Formula & Symmetry & System & Method & Remark & Result & experiment \\
\hline
MoIn₂AgS₂ & P-6m2 & - & r2SCAN+rVV10 & - & bulk modulus 44 GPa & - \\
SnRhMn & P6₃/mmc & - & r²SCAN & - & shear modulus 38 GPa; Young's modulus 106 GPa & - \\
lithiowodginite (Ta₃LiO₈) & - & - & HSE & - & lattice thermal conductivity along a at 300 K by the Boltzmann equation in HSE06 2.53 W/(m K); lattice thermal conductivity along b at 300 K by the Boltzmann equation in HSE06 2.52 W/(m K); lattice thermal conductivity along c at 300 K by the Boltzmann equation in HSE06 3.41 W/(m K); free path beyond which half of the heat is carried at 300 K by the Boltzmann equation in HSE06 17.1 nm; mean lattice thermal conductivity with one isotope of each element at 300 K by the Boltzmann equation in HSE06 2.82 W/(m K); share of the heat-carrying phonons' scattering that is by four-phonon collisions at 300 K by the Boltzmann equation in HSE06 10.5 % & - \\
Cs4GeTe4 & P-43n & - & r2SCAN+rVV10 & - & volume 48.3 Å³ per atom & - \\
ScTiRuRh & F-43m & spin-orbit: if heavy & r²SCAN & - & resistivity at 300 K of a square wire 8 nm wide in r2SCAN, with any correction for spin-orbit coupling 68.3 μΩ cm & - \\
SnCdRu₄Ta₂ & P4/mmm & - & r2SCAN+rVV10 & - & volume 15.6 Å³ per atom & - \\
InHf₃C & Pm-3m & - & Meep, on r2SCAN & - & wire-grid extinction ratio at 365 nm 36.9 dB; wire-grid transmittance at 365 nm 67 % & - \\
ZnK₂SiS₄ & Fddd & - & HSE & - & volume 27.5 Å³ per atom & - \\
Be2B2O5 & Imm2 & temperature: 300 & Boltzmann equation in the hybrid HSE06 & - & mean lattice thermal conductivity at 300 K by the Boltzmann equation in HSE06 89.54 W/(m K); lattice thermal conductivity in its worst direction at 300 K by the Boltzmann equation in HSE06 50.39 W/(m K); ratio of the best direction's lattice thermal conductivity to the worst's at 300 K by the Boltzmann equation in HSE06 3.16; mean width of the phonons, as a share of their frequency, at 300 K by the Boltzmann equation in HSE06 0.45 %; share of the lattice thermal conductivity that is tunnelling between modes at 300 K by the Boltzmann equation in HSE06 0.39 % & - \\
PbRb₂Cl₂F₂ & Pnma & - & r2SCAN+rVV10 & - & shear modulus 9.1 GPa; Young's modulus 23.9 GPa & - \\
TaAlCaBaO₆ & F-43m & - & r²SCAN & - & density 6.65 g/cm³; energy above competing phases 63 meV/atom; cohesive energy 6.55 eV/atom & - \\
ReW₂Ti₃Si₁₂ & C222 & - & r²SCAN & - & bulk modulus 195 GPa & - \\
kesterite ZnCu₂SiSe₄ & - & - & r²SCAN & - & formation energy -0.49 eV per atom & - \\
ZrRu₂Ge & Fm-3m & - & r²SCAN & - & shear modulus 106 GPa; Young's modulus 276 GPa & - \\
Mn3FeNi6 & C2/m & - & r²SCAN & - & net magnetic moment 0.94 μB per atom & - \\
Ba₃P & P6₃/mcm & - & r2SCAN+rVV10 & - & formation energy -0.70 eV per atom & - \\
NiTeO₃ & Pnma & temperature: 300 & Boltzmann equation in PET-OMat, on a structure that the potential relaxed and DFT didn't & - & mean lattice thermal conductivity at 300 K by the Boltzmann equation in a learned potential 3.47 W/(m K); lattice thermal conductivity in its best direction at 300 K by the Boltzmann equation in a learned potential 3.70 W/(m K); lattice thermal conductivity in its worst direction at 300 K by the Boltzmann equation in a learned potential 3.14 W/(m K); ratio of the best direction's lattice thermal conductivity to the worst's at 300 K by the Boltzmann equation in a learned potential 1.18; mean lattice thermal conductivity with one isotope of each element at 300 K by the Boltzmann equation in a learned potential 3.50 W/(m K); mean width of the phonons, as a share of their frequency, at 300 K by the Boltzmann equation in a learned potential 2.97 % & - \\
V₂NiO₅ & Cmcm & double counting: fixed, bands: r2scan, kelvin: 600, wavelength: 633 & r2SCAN+DMFT at 600 K with no U on the anions and a fixed double counting & - & reflectance at 633 nm by DMFT 16 %; absorption coefficient at 633 nm by DMFT 6.0 per μm; photon energy at which an insulator's absorption reaches 5 per μm by DMFT 0.4 eV; solar absorptance of an insulator's 200 nm film by DMFT 59 % & - \\
Hf₄Si₃AsTe₄ & Pmm2 & - & r²SCAN & - & density 8.18 g/cm³; energy above competing phases 15 meV/atom; cohesive energy 5.11 eV/atom; states at Fermi level 0.18 per eV per atom & - \\
AlNd₃Se₆ & Cmc2₁ & - & HSEsol & 4f levels left out & calculated least direct gap 2.45 eV; calculated band gap with spin-orbit coupling 2.28 eV & - \\
V7Fe17Ga4Al4 & I4/mmm & - & r²SCAN & - & formation energy -0.18 eV per atom & - \\
CdSe₂ & Pnnm & - & r2SCAN+rVV10 & - & density 5.97 g/cm³; energy above competing phases 58 meV/atom; cohesive energy 2.67 eV/atom & - \\
SmAc3Be4O10 & P1 & (1-11) surface & r²SCAN & - & surface energy 1.19 J/m² & - \\
B8 MnO & - & - & r2SCAN+U & - & largest atomic moment 4.23 μB; magnetisation 0.00 T; lead of parallel spins over the best other order -130 meV per magnetic atom & MnO (Fm-3m): ordered moment = 4.79 μB (for Mn) \\